First-principles data

AgZnPO4 (I-4), (100) surface, 5.1 Å film
functional: HSEsol
remark: doubtful: it includes the strain energy of another functional's geometry
E_surf: 0.58 J/m²

tetragonal BaGaSbF (100) (P4/nmm), 4.8 Å thick layer
functional: r2SCAN+D3(BJ)-ATM+SOC
calculated band-gap energy: 0.00 eV

tetragonal BaO (P42/mnm), Y on the Ba site, substitution level 1/16
functional: PBEsol
substitution energy: -1.53 eV

triclinic WTi2VC4 (P-1), Cr on the W site, substitution level 1/4
functional: r2SCAN+rVV10
remark: doubtful: it includes the strain energy of another functional's geometry
substitution energy: 0.23 eV

tetragonal Cu5Zn4In (P4/mmm)
functional: r²SCAN
remark: doubtful: the k-mesh, or the interpolation on it, may be too coarse
cell length a: 2.998 Å
unit-cell parameter c: 14.76 Å

Nb2B3 (Cmcm), Zr substituting for Nb (7-fold site), 25% Zr
functional: rMS-RPBEl
D(E) averaged from about 0.4 eV below to about 0.4 eV above EF: 0.266 states/eV per atom

rhombohedral CaAlGaB2O7 (R3c)
functional: r²SCAN
CBM effective mass: 0.56 m0

tetragonal FeGa3 (P42/mnm), Ir on the Fe site, substitution level 1/8
functional: PBEsol
remark: doubtful: the moment doesn't fit the electron count, so bands are partly filled on this k-mesh
net μ_spin per cell: 0.852 Bohr magnetons
largest local spin magnetic moment μ_spin: 0.168 Bohr magnetons

monoclinic RuO2 (C2/m)
functional: PBEsol
D(E) averaged from about 0.4 eV below to about 0.4 eV above EF: 0.639 states/eV per atom

tetragonal TiNi5Si (P4/mmm), Co on the Ni site (12-fold site), substitution level 1/20
functional: r2SCAN+rVV10
D(E) averaged from about 0.4 eV below to about 0.4 eV above EF: 0.212 states/eV per atom

triclinic ordered In0.75Ga0.25Se (P1), neutral Se vacancy (site 2 of 8), vs. pure elements, 32 atoms/cell
functional: r2SCAN+D4
remark: doubtful: it includes the strain energy of another functional's geometry
defect formation enthalpy ΔHf: 2.49 eV

tetragonal Ti3Ir2Pd (P4/mmm), neutral antisite Pd on the Ir sublattice, cell size N_atoms = 24
functional: vdW-DF2
D(E) averaged from about 0.4 eV below to about 0.4 eV above EF: 1.120 states/eV per atom

tetragonal GaAl2P2Sb (100) (I-4m2), 8.0 Å thick layer
functional: r²SCAN
⟨dNN⟩: 2.395 Å
z_max − z_min of the slab's atomic positions: 6.670 Å
shortest interatomic distance: 2.332 Å

BaAu5 (P6/mmm), (10-10) surface, 8.0 Å film
functional: HISS
D(E) averaged from about 0.2 eV below to about 0.2 eV above EF: 0.456 states/eV per atom

triclinic MoVS3Se (P1), Nb on the Mo site (next to 4 S and 2 Se), substitution level 1/4
functional: vdW-DF
D(E) averaged from about 0.4 eV below to about 0.4 eV above EF: 0.602 states/eV per atom
spin polarisation near the Fermi level: -4.47 %
net μ_spin per cell: 1.629 Bohr magnetons
largest local spin magnetic moment μ_spin: 0.510 Bohr magnetons

orthorhombic In2Al (Fddd), neutral In vacancy (13-fold site), indium-rich, 36 atoms/cell
functional: r²SCAN
defect formation enthalpy ΔHf: 0.39 eV

orthorhombic ordered Ta0.75Nb0.25Se2 (Imm2)
functional: r2SCAN+D3(BJ)
average distance from Nb to its 6 nearest neighbors: 2.600 Å

Heusler Co2MnGa, neutral Mn vacancy, cell size N_atoms = 32
functional: r²SCAN
D(E) averaged from about 0.4 eV below to about 0.4 eV above EF: 0.767 states/eV per atom
spin polarisation near the Fermi level: -23.81 %
net μ_spin per cell: 37.55 Bohr magnetons
largest local spin magnetic moment μ_spin: 3.104 Bohr magnetons

trirutile NiTa2O6, Sn on the Ni site, substitution level 1/4
functional: PBEsol
net μ_spin per cell: 4 Bohr magnetons
largest local spin magnetic moment μ_spin: 1.296 Bohr magnetons

tetragonal Hf3RhCo2 (P4/mmm)
functional: r²SCAN
magnetization M: 0.41 μB per atom

rhombohedral MoPd2 (0001) (R-3m), 6.7 Å thick layer
functional: MS-B86bl
calculated band-gap energy: 0.00 eV

monoclinic La3Pt4Ge2 (110) (C2/m), 8.0 Å thick layer
functional: r2SCAN+SOC
remark: doubtful: it includes the strain energy of another functional's geometry
E_surf: 1.29 J/m²

rhombohedral SrPd2Al (10-10) (R-3m), 10.0 Å thick layer
functional: r²SCAN
E_surf: 1.22 J/m²

BiSbS3 (C2/m)
functional: GW (G0W0@r2SCAN)
calculated band-gap energy: 1.62 eV

Sc2GeTe4 (C2/m), Al substituting for Ge, 1 in 5
functional: PBEsol
remark: doubtful: it relaxed to a cell whose proportions differ from the given one's by over 8%
substitution energy: -0.30 eV

orthorhombic InBr2 (001) (Pnna), 10.3 Å thick layer
functional: MS1
EA: 3.60 eV

trigonal Nb4Mo5 (P-3m1), neutral Mo vacancy (next to 8 Nb), cell size N_atoms = 36
functional: SCAN+rVV10
D(E) averaged from about 0.4 eV below to about 0.4 eV above EF: 0.599 states/eV per atom

α-NiMoO4, Ta on the Mo site (site 1 of 2), substitution level 1/4
functional: WC
net μ_spin per cell: 7 Bohr magnetons
largest local spin magnetic moment μ_spin: 1.533 Bohr magnetons

tetragonal Zr5RuCo4 (101) (P4/mmm), 9.3 Å thick layer
functional: HSE06
work function: 3.91 eV

ZrRuCoGa (F-43m)
functional: PET-OMat-S (machine-learned potential)
lowest ω_opt(Γ) (< 0 if imaginary): 181.3 cm^-1

Ba3Ga2Si4 (C2/m), (001) surface, 8.8 Å film
functional: r²SCAN
⟨dNN⟩: 2.757 Å
z_max − z_min of the slab's atomic positions: 6.718 Å
shortest interatomic distance: 2.431 Å

TiCu2Al4 (R3m)
functional: HISS
D(E) averaged from about 0.4 eV below to about 0.4 eV above EF: 0.354 states/eV per atom